Calculations on Sr2CaO3 [P-3m1, No. 164] with r2SCAN+U, scaled to measurement yield a photoluminescence (PL) emission energy of divalent manganese from r2SCAN with a Hubbard U correction of 2.08 eV.
With BEEF-vdW, we obtain for CaNdTl2 [P4/mmm, No. 123] a mass per unit volume of 8.03 g/cm^3 and a N(EF) of 0.64 per eV per atom.